DFT results

AlN, W interstitial defect, neutral defect, directionally averaged | r2SCAN + T-matrix and Boltzmann transport (remark: this method missed its lab check) | critical defect concentration for a 10% drop in κ_L at 300 K: 1.6e+18 per cm³ | critical defect concentration for a 50% drop in κ_L at 300 K: 2.1e+19 per cm³
Be-doped anatase TiO2 with 1 Be substituting for Ti and 1 oxygen vacancy per 8 formula units, lowest-energy configuration in the search, zero-stress geometry, symmetry P1, a ≤ b along the parent anatase axes, single-domain crystal at constant strain, 0 K | r2SCAN+rVV10 with PBEsol's Born charges and ε∞ (remark: this method missed its lab check) | differential permittivity along b averaged over fields from −1 to +1 MV/cm: 28.4 | field-induced polarization at 1 MV/cm along the b axis, for the stiffer field polarity: 2.41 μC cm⁻² | W_st (1 MV/cm, E ∥ b, stiffer sense): 1.20 J/cm³ | electric-field-induced polarisation under 1 MV/cm in the more polarisable sense of the b axis: 2.44 μC cm⁻² | volumetric capacitive energy density at 1 MV cm⁻¹ along b, for the field sign giving the larger induced polarization: 1.21 J/cm³
amorphous In-Ga-Zn oxide (In:Ga:Zn = 1:1:2), Zn atom (bonded to 5 O at 1.90 to 2.19 Å), defect-free, quenched sample 4 | r2SCAN with semicore states (remark: such values missed their lab check; a learned potential made the glass) | nuclear quadrupole coupling constant C_Q of ⁶⁷Zn: -23.5 MHz
slab model of the monoclinic Hf0.5Zr0.5O2 (011) surface (P21/c, free-standing, 8 cation layers), cations ordered in alternating Hf and Zr planes, 3 H2O per surface, in-plane cell area 38 Å² | r2SCAN+rVV10 (remark: not checked against measurements; sensitive to the arrangement of H) | cation interlayer relaxation Δd_1,2 vs. bulk (counted from the higher-E_vac surface): 4.6 % | cation interlayer relaxation Δd_2,3 vs. bulk (counted from the higher-E_vac surface): -1.5 % | cation interlayer relaxation Δd_3,4 vs. bulk (counted from the higher-E_vac surface): 2.8 % | cation interlayer relaxation Δd_4,5 vs. bulk (counted from the higher-E_vac surface): -0.8 % | cation interlayer relaxation Δd_5,6 vs. bulk (counted from the higher-E_vac surface): 2.8 % | cation interlayer relaxation Δd_6,7 vs. bulk (counted from the higher-E_vac surface): -1.6 %